amorphous Si2N2O with 1.7 NH2, 3.4 OH and 3.4 NH per nm², etch step (*O)Si(OH)3 + H2O(g) + H2O(g) → *OH + H2O(g) + Si(OH)4(g) (H2O breaking the last Si-O back bond, with a second H2O as the proton's relay; once the site has reacted with 2 H2O), at the Si that starts bonded to O at 1.62, O at 1.62, O at 1.63 and O at 1.63 Å, whose 1.62 Å bond breaks, 1.18 nm² cell by transition-state theory on HSE06-D3(BJ)//r²SCAN+rVV10 (remark: r2SCAN+rVV10 missed its lab check on barriers; a higher saddle may lie on the way; its edge-sharing tetrahedra may be unusually reactive; one patch of a glass that a learned potential made; one site of one small amorphous model; the products lie above the transition state; the surface is metastable, as it has a lower form) => log10(k/s⁻¹) for barrier crossing from the adsorbed state at 25 °C -6.5, log10(k/s⁻¹) for barrier crossing from the adsorbed state at 250 °C 0.7, log10(k/s⁻¹) for barrier crossing from the adsorbed state at 600 °C 4.5
bare anatase TiO2(101), reaction SiCl4 → SiCl3* + Cl* (dissociative adsorption), 1.16 nm² cell by transition-state theory on rev-vdW-DF2//r²SCAN+rVV10 (remark: r2SCAN+rVV10 missed its lab check on barriers; a barrierless path may exist) => log10(k/s⁻¹) from the adsorbed state at 300 °C 9.9, log10(k/s⁻¹) from the adsorbed state at 400 °C 10.2
NH2/NH-terminated β-Si3N4(0001) (6.0 NH2 nm⁻², 6.0 NH nm⁻²), reaction N-WCl4* + NH3 + NH3 → N-WCl3(NH2)* + NH3·HCl (co-reactant's ligand exchange; following N-H* + WCl5 → N-WCl4* + HCl; the grafted W is bonded to one N of the surface; one surface proton has also moved), in-plane supercell area 1.50 nm² by transition-state theory on rev-vdW-DF2//r²SCAN+rVV10 (remark: r2SCAN+rVV10 missed its lab check on barriers; the products lie above the transition state) => log10(k/s⁻¹) from the adsorbed state at 100 °C -2.0, log10(k/s⁻¹) from the adsorbed state at 200 °C 1.0, log10(k/s⁻¹) from the adsorbed state at 300 °C 2.9, log10(k/s⁻¹) from the adsorbed state at 400 °C 4.3
(101) α-cristobalite SiO2 bearing 4.9 CH3 groups bonded to Si per nm², etch step (*O)3Si(CH3) + HF(g) + HF(g) → (*O)3SiF + CH4(g) + HF(g) (HF replacing CH3, with a second HF as the proton's relay), A_cell = 1.63 nm² by transition-state theory on HSE06-D3(BJ)//r²SCAN+rVV10 with a ωB97M-V cluster correction (remark: r2SCAN+rVV10 missed its lab check on barriers) => log10(k/s⁻¹) for barrier crossing from the adsorbed state at 25 °C -26.8, log10(k/s⁻¹) for barrier crossing from the adsorbed state at 250 °C -10.4, log10(k/s⁻¹) for barrier crossing from the adsorbed state at 600 °C -1.8
hydroxylated α-Al2O3(0001) (15.3 bridging OH nm⁻²), reaction O-H* + LaCp3 → O-La(C5H5)2* + CpH (first ligand exchange), A_cell = 1.37 nm² by transition-state theory on rev-vdW-DF2//r²SCAN+rVV10 (remark: r2SCAN+rVV10 missed its lab check on barriers) => log10(k/s⁻¹) from the adsorbed state at 100 °C -3.2, log10(k/s⁻¹) from the adsorbed state at 200 °C 0.3, log10(k/s⁻¹) from the adsorbed state at 300 °C 2.5, log10(k/s⁻¹) from the adsorbed state at 400 °C 4.1
H-terminated Ge(111) (one H per surface Ge atom), etch step (*Ge)GeCl3 + HF(g) + H2O(g) → *GeH + GeCl3F(g) + H2O(g) (HF breaking the last Ge-Ge back bond, with H2O as the proton's relay), A_cell = 1.25 nm² by transition-state theory on r²SCAN+rVV10 (remark: this method missed its lab check on barriers) => log10(k/s⁻¹) for barrier crossing from the adsorbed state at 25 °C -26.7, log10(k/s⁻¹) for barrier crossing from the adsorbed state at 250 °C -10.3, log10(k/s⁻¹) for barrier crossing from the adsorbed state at 600 °C -1.5
(110)-oriented GaAs with an otherwise clean surface and −1.5% in-plane biaxial strain, reaction H* + H* → H2(g) (recombinative desorption) at two bonded surface atoms (Ga-H and As-H), in-plane supercell area 1.31 nm² by transition-state theory on HSE06-D3(BJ)//r²SCAN+rVV10 (remark: r2SCAN+rVV10 missed its lab check on barriers; a higher saddle may lie on the way) => log k (base 10, s⁻¹), 400 °C 3.0, log k (base 10, s⁻¹), 550 °C 4.8, log k (base 10, s⁻¹), 700 °C 6.1
diamond(111) that is otherwise H-covered, reaction PH2* → PH* + H* (decomposition of an adsorbed fragment; the group's H moves to a surface C atom that is two bonds from its site) at two neighbouring top atoms (C-PH2 and bare C), A_cell = 0.88 nm² by transition-state theory on RPBE//r²SCAN+rVV10 (remark: r2SCAN+rVV10 missed its lab check on barriers) => log10 of the first-order rate constant for barrier crossing in 1/s at 700 °C 11.7, log10 of the first-order rate constant for barrier crossing in 1/s at 900 °C 11.9, log10 of the first-order rate constant for barrier crossing in 1/s at 1100 °C 12.0
clean, fully strained Si0.75Ge0.25(001)-2×1, lattice-matched in plane to Si (strain −1.0%), reaction Sn (adatom) + Si (top layer) → Sn (top layer) + Si (adatom) (an adatom's exchange into the top layer), in-plane supercell area 2.36 nm² by transition-state theory on r²SCAN+rVV10 (remark: not checked against measurements; a spin crossing wasn't calculated; its electronic state is in doubt; one random arrangement of the alloy) => log k (base 10, s⁻¹), 400 °C 1.5, log k (base 10, s⁻¹), 600 °C 4.1, log k (base 10, s⁻¹), 800 °C 5.7, log k (base 10, s⁻¹), 1000 °C 6.9
Si(100)-(2×1):F with one F on each dimer atom, etch step (*Si)GeF3 → *SiF + GeF2(g) (GeF2 leaving; once the site has reacted with 2 F2; Ge in place of the reacting Si atom), 1.18 nm² slab cell by transition-state theory on HSE06-D3(BJ)//r²SCAN+rVV10 (remark: r2SCAN+rVV10 missed its lab check on barriers) => base-10 logarithm of the rate constant over the barrier, in s⁻¹, at 25 °C -7.0, base-10 logarithm of the rate constant over the barrier, in s⁻¹, at 250 °C 1.6, base-10 logarithm of the rate constant over the barrier, in s⁻¹, at 600 °C 6.2
otherwise clean GaSb(110) surface, reaction CH3* + H* → CH4(g) (recombinative desorption) at two bonded surface atoms (Ga-CH3 and Sb-H), in-plane supercell area 1.58 nm² by transition-state theory on HSE06-D3(BJ)//r²SCAN+rVV10 (remark: r2SCAN+rVV10 missed its lab check on barriers) => log k (base 10, s⁻¹), 400 °C 2.4, log k (base 10, s⁻¹), 550 °C 4.3, log k (base 10, s⁻¹), 700 °C 5.6
unpassivated Au(111) surface, reaction NH3 → NH2* + H* (dissociative adsorption), in-plane supercell area 1.16 nm² by transition-state theory on r²SCAN+rVV10 (remark: this method missed its lab check on barriers) => log10(k/s⁻¹) from the adsorbed state at 300 °C -5.1, log10(k/s⁻¹) from the adsorbed state at 400 °C -2.5
hydroxylated h-La2O3(0001) with 10.0 OH/nm², reaction O-H* + O-Zr(NMe2)3* → (O)2Zr(NMe2)2* + HNMe2 (later ligand exchange; following O-H* + Zr(NMe2)4 → O-Zr(NMe2)3* + HNMe2; the grafted Zr is bonded to one O and two OH of the surface), in-plane supercell area 1.20 nm² by transition-state theory on rev-vdW-DF2//r²SCAN+rVV10 (remark: r2SCAN+rVV10 missed its lab check on barriers) => log k (base 10, s⁻¹), 100 °C 11.1, log k (base 10, s⁻¹), 200 °C 11.5, log k (base 10, s⁻¹), 300 °C 11.7, log k (base 10, s⁻¹), 400 °C 11.8
hydroxylated monoclinic ZrO2(-111), with 4.5 bridging OH per nm², reaction O-H* + O-Zr(NEt2)3* → (O)2Zr(NEt2)2* + HNEt2 (later ligand exchange; following O-H* + Zr(NEt2)4 → O-Zr(NEt2)3* + HNEt2; the grafted Zr is bonded to two O of the surface), 1.33 nm² cell by transition-state theory on r²SCAN+rVV10 (remark: this method missed its lab check on barriers; the products lie above the transition state) => log10 of the first-order rate constant for barrier crossing in 1/s at 100 °C -0.4, log10 of the first-order rate constant for barrier crossing in 1/s at 200 °C 2.4, log10 of the first-order rate constant for barrier crossing in 1/s at 300 °C 4.2, log10 of the first-order rate constant for barrier crossing in 1/s at 400 °C 5.5
InN(0001) with co-adsorbed H on surrounding sites, reaction SiH2(g) + NH2* → NH(SiH3)* (insertion in a surface bond) at a surface In atom, θ_H = 0.75 ML, neighbouring In site occupied by H, cell area 1.30 nm² by transition-state theory on HSE06-D3(BJ)//r²SCAN+rVV10 (remark: not checked against measurements; a higher saddle may lie on the way; the surface rearranged as it relaxed) => log10(k/s⁻¹) from the adsorbed state at 400 °C -10.9, log10(k/s⁻¹) from the adsorbed state at 550 °C -6.4, log10(k/s⁻¹) from the adsorbed state at 700 °C -3.2
(10-10) surface of ruthenium carrying 1.1 Cl per nm² on the terrace, etch step *RuO3 + *Cl → RuO3Cl(g) (the Ru is an adatom, and takes Cl from the terrace), 0.92 nm² slab cell by transition-state theory on RPBE//r²SCAN+rVV10 (remark: not checked against measurements; its electronic state is in doubt; r2SCAN+rVV10's magnetism here may be an artefact; the products lie above the transition state; the saddle may be that of another motion) => base-10 logarithm of the rate constant over the barrier, in s⁻¹, at 25 °C 4.3, base-10 logarithm of the rate constant over the barrier, in s⁻¹, at 250 °C 7.9, base-10 logarithm of the rate constant over the barrier, in s⁻¹, at 600 °C 9.8
otherwise uncovered Si0.5Ge0.5(001)-2×1, commensurate with the silicon lattice at −2.0% strain, reaction SnH3* → SnH2* + H* (decomposition of an adsorbed fragment; the group's H moves to a surface Si atom that is three or more bonds from its site, and its Sn atom bonds to a surface Si atom that is two bonds from its site) at the two atoms of one dimer (Si-SnH3 and Si-H), in-plane supercell area 2.36 nm² by transition-state theory on HSE06-D3(BJ)//r²SCAN+rVV10 (remark: r2SCAN+rVV10 missed its lab check on barriers; a state with two lone dangling bonds may have a lower, spin-polarized form; one random arrangement of the alloy) => log k (base 10, s⁻¹), 400 °C 10.0, log k (base 10, s⁻¹), 600 °C 10.6, log k (base 10, s⁻¹), 800 °C 10.9, log k (base 10, s⁻¹), 1000 °C 11.2
otherwise clean GaN(10-10) surface with a lone Si atom in the nearest same-kind top site that isn't bonded to the site, reaction H* + H* → H2(g) (recombinative desorption) at two bonded surface atoms (Ga-H and N-H), in-plane supercell area 1.32 nm² by transition-state theory on rev-vdW-DF2//r²SCAN+rVV10 (remark: r2SCAN+rVV10 missed its lab check on barriers) => log k (base 10, s⁻¹), 700 °C 1.6, log k (base 10, s⁻¹), 900 °C 3.6, log k (base 10, s⁻¹), 1100 °C 5.1